First-principles data

argutite (GeO₂), point defect W_Ge, orientation-averaged, net charge +1 e, 1 unpaired e⁻, free-carrier scattering not included by r²SCAN + T-matrix and Boltzmann transport (remark: this method missed its lab check on dopants that give free carriers; the defect's scattering is probably a little low; leaves out scattering by the defect's spin or reorientation) → kL (300 K, defect conc. 1e17 cm⁻³) 53.5 W/(m·K), κph (T = 300 K, n_def = 1 × 10¹⁸ cm⁻³) 53.2 W/(m·K), phononic thermal conductivity at 300 K with 1 × 10¹⁹ defects per cubic centimetre 51.0 W/(m·K), κph (T = 300 K, N_def = 1 × 10²⁰ cm⁻³) 40.4 W/(m·K), lattice thermal conductivity (LTC) with 1 × 10^21 defects/cm^3 at T = 300 K 20.8 W/(m·K)
bixbyite In₂O₃, point defect B_In, B displaced from the C2 In site on relaxation, q = +2, without phonon-carrier scattering, 1×10²⁰ defects/cm³ by r²SCAN + T-matrix and Boltzmann transport (remark: this method missed its lab check on dopants that give free carriers; the defect's scattering is probably a little low) → lattice contribution to thermal conductivity at 300 K including boundary scattering with Lb = 20 nm 3.07 W/(m·K), lattice contribution to thermal conductivity at 300 K including boundary scattering with Lb = 100 nm 4.65 W/(m·K), lattice contribution to thermal conductivity at 300 K including boundary scattering with Lb = 1000 nm 7.51 W/(m·K)
alpha-Ga2O3 in R-3c, interstitial Mg, charge +2, no free-carrier scattering, averaged over directions by r²SCAN + T-matrix and Boltzmann transport (remark: this method missed its lab check on dopants that give free carriers; the defect's scattering is probably a little low) → kL (300 K, defect conc. 1e17 cm⁻³) 16.3 W/(m·K), κph (T = 300 K, n_def = 1 × 10¹⁸ cm⁻³) 16.3 W/(m·K), phononic thermal conductivity at 300 K with 1 × 10¹⁹ defects per cubic centimetre 15.9 W/(m·K), κph (T = 300 K, N_def = 1 × 10²⁰ cm⁻³) 13.4 W/(m·K), lattice thermal conductivity (LTC) with 1 × 10^21 defects/cm^3 at T = 300 K 7.76 W/(m·K)
wurtzite ZnO, point defect Pt_Zn, neutral charge state, 2 unpaired e⁻, Pt relaxed off the lattice site, 1e20 cm⁻³, directional average by PBEsol (partly with r²SCAN force constants) + T-matrix and Boltzmann transport (remark: the same calculation in r2SCAN missed its lab check; leaves out scattering by the defect's spin or reorientation; sensitive to a small gap between the defect's levels) → phonon thermal conductivity at 300 K with the defect's mass mismatch but unchanged force constants 29.6 W/(m·K), phonon thermal conductivity at 300 K with defect-induced force-constant changes but no mass difference 26.8 W/(m·K)
m-ZrO₂, point defect As_O, threefold-coordinated O site, charge state +5, As relaxed off-site into an interstitial–vacancy-like configuration, free-carrier scattering neglected, defect concentration 1×10²⁰ cm⁻³, directionally averaged by PBEsol (partly with r²SCAN force constants) + T-matrix and Boltzmann transport (remark: the same calculation in r2SCAN missed its lab check on dopants that give free carriers; the host's anharmonic force constants fit less well than usual) → phonon thermal conductivity at 300 K with the defect's mass mismatch but unchanged force constants 9.95 W/(m·K)
wurtzite GaN in P6₃mc, point defect Naᵢ, charge state +1, free-carrier scattering neglected, defect concentration 1 × 10²⁰ cm⁻³, directionally averaged by HSE06 (partly with r²SCAN force constants) + T-matrix and Boltzmann transport (remark: the same calculation in r2SCAN missed its lab check on dopants that give free carriers; the defect's scattering is probably a little low) → LTC at 300 K with the defect modelled as massless and altering only the interatomic force constants 149 W/(m·K)
AlSb in F-43m, W on Al's site, charge +1, 2 unpaired electrons, no free-carrier scattering, 1e20 defects/cm³ by PBEsol (partly with r²SCAN force constants) + T-matrix and Boltzmann transport (remark: the same calculation in r2SCAN missed its lab check on dopants that give free carriers; the defect's scattering is probably a little low; leaves out scattering by the defect's spin or reorientation) → phonon thermal conductivity at 300 K with defect-induced force-constant changes but no mass difference 27.1 W/(m·K)
4H-SiC, point defect H_C, 4H phase, k site of the C sublattice, net charge -1, off-center relaxation of H, N_def = 1 x 10^20 cm^-3, no phonon scattering by free electrons or holes by PBEsol (partly with r²SCAN force constants) + T-matrix and Boltzmann transport (remark: the same calculation in r2SCAN missed its lab check on dopants that give free carriers; the defect's scattering is probably a little low; from a small supercell, whose images affect the defect strongly; rough, as a distortion around the defect is nearly unstable) → phonon thermal conductivity normal to the c-axis at 300 K 101 W/(m·K), c-axis lattice thermal conductivity κL at 300 K 100 W/(m·K)
w-InN, N vacancy, +1 charge state, excluding phonon scattering by free carriers, isotropic average by r²SCAN + T-matrix and Boltzmann transport (remark: this method missed its lab check on dopants that give free carriers; the defect's scattering is probably a little low; a lower structure may have been missed; this charge state may not be the stable one) → kL (300 K, defect conc. 1e17 cm⁻³) 117 W/(m·K), κph (T = 300 K, n_def = 1 × 10¹⁸ cm⁻³) 112 W/(m·K), phononic thermal conductivity at 300 K with 1 × 10¹⁹ defects per cubic centimetre 86.1 W/(m·K), κph (T = 300 K, N_def = 1 × 10²⁰ cm⁻³) 40.2 W/(m·K), lattice thermal conductivity (LTC) with 1 × 10^21 defects/cm^3 at T = 300 K 13.8 W/(m·K)
alpha-Al₂O₃ in R3̄c, point defect C_O, 1×10^20 uncharged defects per cm³, each with 2 unpaired electrons, mean over directions by r²SCAN + T-matrix and Boltzmann transport (remark: this method missed its lab check; leaves out scattering by the defect's spin or reorientation) → lattice contribution to thermal conductivity at 300 K including boundary scattering with Lb = 20 nm 12.5 W/(m·K), lattice contribution to thermal conductivity at 300 K including boundary scattering with Lb = 100 nm 21.0 W/(m·K), lattice contribution to thermal conductivity at 300 K including boundary scattering with Lb = 1000 nm 31.2 W/(m·K)
zinc-blende BAs, point defect Ni_B, +1 charge state, excluding phonon scattering by free carriers by PBEsol (partly with r²SCAN force constants) + T-matrix and Boltzmann transport (remark: the same calculation in r2SCAN missed its lab check on dopants that give free carriers; rough, as its electronic state depends on the k-points; the force constants are rough; sensitive to a small gap between the defect's levels) → kL (300 K, defect conc. 1e17 cm⁻³) 1220 W/(m·K), κph (T = 300 K, n_def = 1 × 10¹⁸ cm⁻³) 985 W/(m·K), phononic thermal conductivity at 300 K with 1 × 10¹⁹ defects per cubic centimetre 395 W/(m·K), κph (T = 300 K, N_def = 1 × 10²⁰ cm⁻³) 90.3 W/(m·K)
zinc-blende AlAs in F4̄3m, point defect B_As, charge q = 0, 2S = 2, n_def = 1×10²⁰ cm⁻³ by PBEsol (partly with r²SCAN force constants) + T-matrix and Boltzmann transport (remark: the same calculation in r2SCAN missed its lab check; leaves out scattering by the defect's spin or reorientation; rough, as its electronic state depends on the k-points; sensitive to a small gap between the defect's levels) → phonon thermal conductivity at 300 K with the defect's mass mismatch but unchanged force constants 46.8 W/(m·K), phonon thermal conductivity at 300 K with defect-induced force-constant changes but no mass difference 29.5 W/(m·K)
zinc-blende Ge₀.₅Si₀.₅ in F4̄3m, point defect Au_Ge, modeled as ordered, q = +1 defects at 1E20/cm³, no phonon scattering by electrons or holes by HSE06 (partly with r²SCAN force constants) + T-matrix and Boltzmann transport (remark: the same calculation in r2SCAN missed its lab check on dopants that give free carriers; rough, as its electronic state depends on the k-points; the real, disordered material conducts heat much less well; rough, as an atom is too loosely held to be harmonic; the force constants are rough) → lattice contribution to thermal conductivity at 300 K including boundary scattering with Lb = 20 nm 6.69 W/(m·K), lattice contribution to thermal conductivity at 300 K including boundary scattering with Lb = 100 nm 11.4 W/(m·K), lattice contribution to thermal conductivity at 300 K including boundary scattering with Lb = 1000 nm 14.6 W/(m·K)
w-AlN, point defect Ce_Al, charge q = 0, spin moment 1 μB, orientationally averaged by PBEsol (partly with r²SCAN force constants) + T-matrix and Boltzmann transport (remark: the same calculation in r2SCAN missed its lab check; leaves out scattering by the defect's spin or reorientation; sensitive to a small gap between the defect's levels) → kL (300 K, defect conc. 1e17 cm⁻³) 309 W/(m·K), κph (T = 300 K, n_def = 1 × 10¹⁸ cm⁻³) 289 W/(m·K), phononic thermal conductivity at 300 K with 1 × 10¹⁹ defects per cubic centimetre 224 W/(m·K), κph (T = 300 K, N_def = 1 × 10²⁰ cm⁻³) 102 W/(m·K), lattice thermal conductivity (LTC) with 1 × 10^21 defects/cm^3 at T = 300 K 27.3 W/(m·K)
zinc-blende AlP in F4̄3m, point defect Fe_Al, charge q = 0, 2S = 5, n_def = 1×10²⁰ cm⁻³ by r²SCAN + T-matrix and Boltzmann transport (remark: this method missed its lab check; leaves out scattering by the defect's spin or reorientation) → phonon thermal conductivity at 300 K with the defect's mass mismatch but unchanged force constants 75.5 W/(m·K), phonon thermal conductivity at 300 K with defect-induced force-constant changes but no mass difference 86.8 W/(m·K)
monoclinic HfO2 in P21/c, P on O's site, threefold O site, charge +1, P relaxed off the site, like an interstitial beside a vacancy, no free-carrier scattering, averaged over directions by PBEsol (partly with r²SCAN force constants) + T-matrix and Boltzmann transport (remark: the same calculation in r2SCAN missed its lab check on dopants that give free carriers; the defect's scattering is probably a little low; the host's anharmonic force constants fit less well than usual) → kL (300 K, defect conc. 1e17 cm⁻³) 13.1 W/(m·K), κph (T = 300 K, n_def = 1 × 10¹⁸ cm⁻³) 13.1 W/(m·K), phononic thermal conductivity at 300 K with 1 × 10¹⁹ defects per cubic centimetre 12.6 W/(m·K), κph (T = 300 K, N_def = 1 × 10²⁰ cm⁻³) 9.91 W/(m·K), lattice thermal conductivity (LTC) with 1 × 10^21 defects/cm^3 at T = 300 K 4.91 W/(m·K)
ZnInGaO₄ in R3m, point defect Na_In, ordered supercell, charge state 0, 1E+20 defects/cc, isotropic average by HSE06 (partly with r²SCAN force constants) + T-matrix and Boltzmann transport (remark: the same calculation in r2SCAN missed its lab check; the real, disordered material conducts heat much less well) → phonon thermal conductivity at 300 K with the defect's mass mismatch but unchanged force constants 22.9 W/(m·K), phonon thermal conductivity at 300 K with defect-induced force-constant changes but no mass difference 16.2 W/(m·K)
zinc-blende GaSb, point defect H_Sb, uncharged, H shifted off its lattice site, akin to an interstitial next to a vacancy, 1E20 defects per cm³ by r²SCAN + T-matrix and Boltzmann transport (remark: this method missed its lab check; rough, as an atom is too loosely held to be harmonic) → phonon thermal conductivity at 300 K with the defect's mass mismatch but unchanged force constants 25.7 W/(m·K), phonon thermal conductivity at 300 K with defect-induced force-constant changes but no mass difference 7.87 W/(m·K)
C in Fd3̄m, point defect Ca_C, neutral defects at 1e20 cm⁻³ by r²SCAN + T-matrix and Boltzmann transport (remark: this method missed its lab check; rough, as its electronic state depends on the k-points; sensitive to a small gap between the defect's levels) → lattice contribution to thermal conductivity at 300 K including boundary scattering with Lb = 20 nm 58.1 W/(m·K), lattice contribution to thermal conductivity at 300 K including boundary scattering with Lb = 100 nm 141 W/(m·K), lattice contribution to thermal conductivity at 300 K including boundary scattering with Lb = 1000 nm 243 W/(m·K)
zinc-blende InAs in F-43m, Sn on As's site, charge +1, 2 unpaired electrons, no free-carrier scattering, 1e20 defects/cm³ by HSE06 (partly with r²SCAN force constants) + T-matrix and Boltzmann transport (remark: the same calculation in r2SCAN missed its lab check on dopants that give free carriers; leaves out scattering by the defect's spin or reorientation; rough, as its electronic state depends on the k-points) → phonon thermal conductivity at 300 K with the defect's mass mismatch but unchanged force constants 24.8 W/(m·K)
wurtzite BeO, point defect La_Be, charge state +1, free-carrier scattering neglected, defect concentration 1 × 10²⁰ cm⁻³, directionally averaged by r²SCAN + T-matrix and Boltzmann transport (remark: this method missed its lab check on dopants that give free carriers) → phonon thermal conductivity at 300 K with the defect's mass mismatch but unchanged force constants 182 W/(m·K)
cubic ZnTe, point defect P_Zn, +1 charge state, excluding phonon scattering by free carriers by HSE06 (partly with r²SCAN force constants) + T-matrix and Boltzmann transport (remark: the same calculation in r2SCAN missed its lab check on dopants that give free carriers; the defect's scattering is probably a little low; from a small supercell, whose images affect the defect strongly) → kL (300 K, defect conc. 1e17 cm⁻³) 17.6 W/(m·K), κph (T = 300 K, n_def = 1 × 10¹⁸ cm⁻³) 15.7 W/(m·K), phononic thermal conductivity at 300 K with 1 × 10¹⁹ defects per cubic centimetre 11.4 W/(m·K), κph (T = 300 K, N_def = 1 × 10²⁰ cm⁻³) 6.20 W/(m·K), lattice thermal conductivity (LTC) with 1 × 10^21 defects/cm^3 at T = 300 K 2.17 W/(m·K)